Calculated properties

Task: estimate the rev-vdW-DF2 result for an ordered monolayer of the phosphonic acid C6H7O3P (R-PO(OH)2 → RPO3* + H2, R = phenyl) on bare Ni(111) (3.21 molecules per nm², 1 per cell) (remark: this kind of calculation missed its lab check; such tilts were far too large).
Answer: chain tilt angle from the surface normal 10 deg

Q: What does rev-vdW-DF2 give for an ordered monolayer of the amine C6H7N (R-NH2 → RNH2*, R = phenyl) on pristine Ta-terminated θ-TaN (0001) surface (3.36 molecules per nm², 1 per cell) (remark: this kind of calculation missed its lab check; such tilts were far too large; a ring has leant over, and binds through its carbons)?
A: The chain tilt angle from the surface normal is 105 deg.

Task: estimate the rev-vdW-DF2 result for an ordered monolayer of the aminosilane C12H29NSi (O-H* + R-SiMe2(NMe2) → O-SiMe2R* + HNMe2, R = octyl) on OH-terminated 4H-SiC(0001), one OH per outermost Si atom (3.05 molecules per nm², 1 per cell) (remark: this kind of calculation missed its lab check; on the hexagonally stacked one of this polytype's two terraces; such tilts were far too large).
Answer: chain tilt angle from the surface normal 45 deg

Task: estimate the rev-vdW-DF2 result for an ordered monolayer of the phosphonic acid C8H19O3P (R-PO(OH)2 → RPO3H* + H*, R = octyl, H* on a surface anion) on bare rutile SnO2(110) (2.33 molecules per nm², 1 per cell) (remark: this kind of calculation missed its lab check; sensitive to the slab's thickness; such tilts were far too large; protons moved, so the layer isn't quite the equation's product).
Answer: chain tilt angle from the surface normal 66 deg